DFT results

A (10-10) film of Rh2In2Sn intermetallic (thickness t ≈ 8 Å (ordered-cell indices), Pb substitution at the outermost In sites) was studied in GGA-PBEsol, where its density of states within about 0.2 eV of the Fermi level equals 0.528 states/eV per atom. The (111) surface of L12 TiIr3 in Pm-3m (11.1 Å film) was studied in r²SCAN, where its density of states within about 0.2 eV of the Fermi level equals 0.937 states/eV per atom. The (110) surface of MgYPdAg in F-43m (12.0 Å film) was studied in HSE, where its density of states within about 0.2 eV of the Fermi level equals 0.535 states/eV per atom. A (10-11) film of RhPt intermetallic (approximately 9 Å thick, {533} in cubic notation) was studied in mBEEF, where its density of states within about 0.2 eV of the Fermi level equals 1.609 states/eV per atom. the (101) tetragonal silver selenide Ag5Se4 surface in No. 87 (film thickness 11.8 Å) was studied in r²SCAN, where its density of states within about 0.2 eV of the Fermi level equals 0.360 states/eV per atom. Within r²SCAN, a (100) film of AuGeTe4 (about 10 Å thick (on the ordered crystal's own axes), with Se for the outermost Te) (remark: doubtful) is found to have a density of states within about 0.2 eV of the Fermi level of 0.434 states/eV per atom. the (110) monoclinic chromium arsenide CrAs2 surface in No. 12 (film thickness 8.8 Å) was studied in DFT-LDA (remark: doubtful), where its density of states within about 0.2 eV of the Fermi level equals 0.910 states/eV per atom. Within r2SCAN+SOC, orthorhombic ZrAg4 intermetallic in No. 71 is found to have a density of states within about 0.2 eV of the Fermi level of 0.431 states/eV per atom. the (11-20) hexagonal ZnV4GeC2 surface in No. 187 (film thickness 7.3 Å) was studied in MVS, where its density of states within about 0.2 eV of the Fermi level equals 0.782 states/eV per atom. the (110) orthorhombic Zr3CAs surface in No. 63 (film thickness 13.3 Å) was studied in GGA-PBEsol, where its density of states within about 0.2 eV of the Fermi level equals 0.686 states/eV per atom. Within HSE, a (11-20) slab of rhombohedral Ru6Pt intermetallic in No. 166 (film thickness 4.0 Å) (remark: doubtful) is found to have a density of states within about 0.2 eV of the Fermi level of 0.734 states/eV per atom. Within GGA-PBEsol, the (010) orthorhombic titanium boride Ti3B4 surface in No. 71 (film thickness 8.1 Å) is found to have a density of states within about 0.2 eV of the Fermi level of 0.643 states/eV per atom.